First-principles data

Task: estimate the PBEsol on HSE06 geometries result for the Si_Hf-Ti_Hf complex in orthorhombic HfO2 (#29) (charge +1, spin 1/2, about C1 symmetry, nucleus: O with 1 Si at 1.83 Å and 2 Hf at 2.47 to 2.58 Å, with the most spin) (remark: a lower, rearranged state exists; the electron may be partly the host's own).
Answer: a_iso(¹⁷O) -29.2 MHz, axial component of the ¹⁷O hyperfine tensor, (A∥ − A_iso)/2 -89.6 MHz, CQ(¹⁷O) -8.03 MHz and local spin population from Voronoi analysis 0.589 electrons

Task: estimate the DD-PBE0 on HSE06 geometries result for La on Zr's site next to Ta on Zr's site in monoclinic ZrO2 (P21/c) (charge -1, spin 1/2, about C1 symmetry, nucleus: O with 3 Zr at 2.09 to 2.36 Å, 1 Ta at 2.23 Å and 1 O at 2.39 Å, 2.23 Å from the atom with the most spin).
Answer: a_iso(¹⁷O) 0.21 MHz, axial component of the ¹⁷O hyperfine tensor, (A∥ − A_iso)/2 -3.26 MHz and local spin population from Voronoi analysis 0.035 electrons

Task: estimate the DD-PBE0 on HSE06 geometries result for the Ca_Al-Cl_O complex in α-Al2O3 (#167) (charge +1, spin 1/2, about C1 symmetry, nucleus: O with 4 Al at 1.87 to 2.22 Å and 1 O at 2.09 Å, with the most spin).
Answer: a_iso(¹⁷O) -70.9 MHz, axial component of the ¹⁷O hyperfine tensor, (A∥ − A_iso)/2 -89.2 MHz, CQ(¹⁷O) -9.17 MHz and local spin population from Voronoi analysis 0.541 electrons

Task: estimate the DD-PBE0 on HSE06 geometries result for the Ta_Hf defect in ordered Hf0.5Zr0.5O2 (#7) (polar orthorhombic phase, Hf and Zr in alternate (001) planes, charge -2, spin 1/2, about C1 symmetry, nucleus: O with 1 Ta at 2.14 Å, 2 Zr at 2.19 to 2.23 Å and 1 Hf at 2.24 Å, 2.14 Å from the atom with the most spin) (remark: this charge is never the stable one).
Answer: a_iso(¹⁷O) 1.02 MHz, axial component of the ¹⁷O hyperfine tensor, (A∥ − A_iso)/2 -3.02 MHz, CQ(¹⁷O) 1.74 MHz and local spin population from Voronoi analysis 0.029 electrons